Within optB88-vdW//rev-vdW-DF2, Mo(acac)2* → Mo(CH3C(O)CC(CH3)O)(acac)* + H* on Mo(110) (acac: acetylacetonate) (remark: the same calculation in rev-vdW-DF2 missed its lab check) is found to have an activation barrier relative to the adsorbed reactant of 1.22 eV. Within r2SCAN+rVV10//rev-vdW-DF2, scission of surface-bound CCHCHCHCCHCHC into surface-bound CHCHCHC and CCHCHC on Rh(111) predosed with N to 4.0 atoms/nm² (slab area 1.01 × 10⁻¹⁴ cm² per cell) (remark: the same calculation in rev-vdW-DF2 missed its lab check on clean surfaces' barriers; the layer rearranges into a higher form than its reference, and a lower one may exist; the slab's lower magnetic state isn't used) is found to have an activation barrier relative to the adsorbed reactant of 1.49 eV, an activation energy of the reverse reaction from the separately adsorbed products of 0.95 eV and a change in transition-state energy from the clean surface, with both energies relative to the gas of 1.13 eV. CH3C(O)NCH2* → CH3C(O)NCH* + H* on Ru(10-15) was studied in r2SCAN+rVV10//rev-vdW-DF2 (remark: the same calculation in rev-vdW-DF2 missed its lab check), where its activation barrier relative to the adsorbed reactant equals 0.53 eV and its transition-state energy referenced to the vapour-phase reactant equals -3.06 eV. Within r2SCAN+rVV10//rev-vdW-DF2, the dissociation of adsorbed Al(CH3CH(CH2)CH3)Cl2 into adsorbed AlCl2 and adsorbed CH3CH(CH2)CH3 on Al/Rh-terminated RhAl(110) (remark: the same calculation in rev-vdW-DF2 missed its lab check; an earlier saddle may be higher) is found to have an activation barrier relative to the adsorbed reactant of 0.33 eV and a transition-state energy referenced to the vapour-phase reactant of -1.94 eV.